| Compound | Space group | Theory | Result |
|---|---|---|---|
| calcium ruthenium iridium boride (Ca2Ru3Ir2B4) | Fmmm, no. 69 | r2SCAN | Ir quadrupolar coupling constant C_Q (absolute value) 456 MHz; highest-frequency Ir NQR line 232 MHz |
| barium nickel ruthenium silicide (Ba2NiRuSi2) | P-4m2, no. 115 | r2SCAN+rVV10 | Ni quadrupolar coupling constant C_Q (absolute value) 2.69 MHz; highest-frequency Ni NQR line 1.34 MHz; electric field gradient (EFG) V_zz at silicon nuclei -1.73 ×10²¹ V/m²; η_Q(Si) 0.73 |
| intermetallic CaIrSn | P4/nmm, no. 129 | r2SCAN | Ir quadrupolar coupling constant C_Q (absolute value) 20.5 MHz; highest-frequency Ir NQR line 10.3 MHz |
| intermetallic SrHgSn | P63mc, no. 186 | r2SCAN | Hg quadrupolar coupling constant C_Q (absolute value) 233 MHz; highest-frequency Hg NQR line 117 MHz |
| lanthanum nickel antimonide (La4NiSb) | P21/m, no. 11 | r2SCAN | Sb quadrupolar coupling constant C_Q (absolute value) 110 MHz; highest-frequency Sb NQR line 32.7 MHz |
| KAuZrTe2Se | P21/m, no. 11 | r2SCAN+rVV10 | Au quadrupolar coupling constant C_Q (absolute value) 58.0 MHz; highest-frequency Au NQR line 29.0 MHz |
| intermetallic SrIrIn3 | P21/m, no. 11 | r2SCAN | Ir quadrupolar coupling constant C_Q (absolute value) 123 MHz; highest-frequency Ir NQR line 61.7 MHz |
| rubidium iridium oxide (Rb4IrO5) | I4, no. 79 | r2SCAN | Ir quadrupolar coupling constant C_Q (absolute value) 1170 MHz; highest-frequency Ir NQR line 585 MHz |
| intermetallic Ba2Au2Zn3 | C2/m, no. 12 | r2SCAN | Au quadrupolar coupling constant C_Q (absolute value) 320 MHz; highest-frequency Au NQR line 162 MHz |
| Eu2MgIrO6 | P21/c | r2SCAN | Ir quadrupolar coupling constant C_Q (absolute value) 158 MHz; highest-frequency Ir NQR line 87.8 MHz |
| intermetallic Sc2Ir2Ga | Immm, no. 71 | r2SCAN | Ir quadrupolar coupling constant C_Q (absolute value) 794 MHz; highest-frequency Ir NQR line 441 MHz |
| CaIrAs | P213 | r2SCAN | Ir quadrupolar coupling constant C_Q (absolute value) 437 MHz; highest-frequency Ir NQR line 218 MHz |
| SrAuAl4Ge2 | R-3m | r2SCAN | Au quadrupolar coupling constant C_Q (absolute value) 105 MHz; highest-frequency Au NQR line 52.3 MHz |
| sodium calcium mercury fluoride (Na2CaHgF6) | R3, no. 146 | r2SCAN | Hg quadrupolar coupling constant C_Q (absolute value) 58.2 MHz; highest-frequency Hg NQR line 29.1 MHz |
| intermetallic Sr3Ca2Ga2 | C2/m, no. 12 | r2SCAN | Ga quadrupolar coupling constant C_Q (absolute value) 28.7 MHz; highest-frequency Ga NQR line 15.6 MHz |
| lanthanum iridium gallium germanide (La3IrGa3Ge2) | P-62m, no. 189 | r2SCAN | Ir quadrupolar coupling constant C_Q (absolute value) 57.4 MHz; highest-frequency Ir NQR line 28.7 MHz |
| intermetallic Pd3Au3Ga2 | P-62m, no. 189 | r2SCAN | Au quadrupolar coupling constant C_Q (absolute value) 103 MHz; highest-frequency Au NQR line 52.4 MHz |
| La2CuAu | Pmn21 | r2SCAN | Au quadrupolar coupling constant C_Q (absolute value) 305 MHz; highest-frequency Au NQR line 156 MHz |
| lanthanum gold aluminum silicide (LaAuAl4Si2) | R-3m, no. 166 | r2SCAN | Au quadrupolar coupling constant C_Q (absolute value) 84.4 MHz; highest-frequency Au NQR line 42.2 MHz |
| CsRb3Hg2Pb2 | Pm | r2SCAN | Hg quadrupolar coupling constant C_Q (absolute value) 511 MHz; highest-frequency Hg NQR line 261 MHz |
| Ba3Ir4Ga4 | I-43m | r2SCAN | Ir quadrupolar coupling constant C_Q (absolute value) 327 MHz; highest-frequency Ir NQR line 163 MHz |
| cesium mercury zinc fluoride (Cs2HgZn3F12) | C2/m, no. 12 | r2SCAN | Hg quadrupolar coupling constant C_Q (absolute value) 98.6 MHz; highest-frequency Hg NQR line 51.1 MHz |
| Rb3NaAu2Sb2 | Pm | r2SCAN+rVV10 | Au quadrupolar coupling constant C_Q (absolute value) 642 MHz; highest-frequency Au NQR line 322 MHz |
| intermetallic Ta2Ir2In | P4/mbm, no. 127 | r2SCAN | Ir quadrupolar coupling constant C_Q (absolute value) 254 MHz; highest-frequency Ir NQR line 136 MHz |